Computed values

Within r2SCAN, Ir5Al4Ge [P4/mmm, No. 123] is found to have a minimum optical phonon frequency ω_min at the Γ point (imaginary modes negative) of 22.45 cm⁻¹.

Within HSE06, ZrHfPt [P4/nmm, No. 129] (at the lattice parameters of ZrTiPt) is found to have a minimum optical phonon frequency ω_min at the Γ point (imaginary modes negative) of 86.10 cm⁻¹.

Within EAM (force field), WMo8 [I4/mmm, No. 139] ((100) plane strained biaxially by +3.6%) is found to have a minimum optical phonon frequency ω_min at the Γ point (imaginary modes negative) of 113.9 cm⁻¹.

Within MACE-MPA-0+D3(BJ) (machine-learned potential), CsPbAlCl6 [P312, No. 149] is found to have a minimum optical phonon frequency ω_min at the Γ point (imaginary modes negative) of -37.45 cm⁻¹.

CaZrH6 [Fm-3m, No. 225] was studied in r2SCAN, where its minimum optical phonon frequency ω_min at the Γ point (imaginary modes negative) equals -481.0 cm⁻¹.

K2ThCu2S4 [C2/m, No. 12] was studied in r2SCAN, where its minimum optical phonon frequency ω_min at the Γ point (imaginary modes negative) equals 73.20 cm⁻¹.

ordered CaSe0.25Te0.75 [Cmmm, No. 65] (uniaxial strain ε = -1.5% along [010]) was studied in PBEsol, where its minimum optical phonon frequency ω_min at the Γ point (imaginary modes negative) equals 57.92 cm⁻¹, its average ε∞ equals 6.715 and its n∞ (orientational average) equals 2.591.

Within PET-OMAD-S (machine-learned potential), PbGe8C [R3m, No. 160] is found to have a minimum optical phonon frequency ω_min at the Γ point (imaginary modes negative) of 18.06 cm⁻¹.

La3CoSn [Pm-3m] was studied in HSE06, where its minimum optical phonon frequency ω_min at the Γ point (imaginary modes negative) equals 68.19 cm⁻¹.

Within MACE-MPA-0 (machine-learned potential), AuCuAg [P3m1, No. 156] is found to have a minimum optical phonon frequency ω_min at the Γ point (imaginary modes negative) of 42.39 cm⁻¹.

NiCu2Al [F-43m, No. 216] was studied in vdW-DF-C09, where its minimum optical phonon frequency ω_min at the Γ point (imaginary modes negative) equals 187.9 cm⁻¹.

Within PBEsol, NiSi2 [Fm-3m, No. 225] (shear strain of +4.5% between the [110] and [001] directions) is found to have a minimum optical phonon frequency ω_min at the Γ point (imaginary modes negative) of 290.4 cm⁻¹.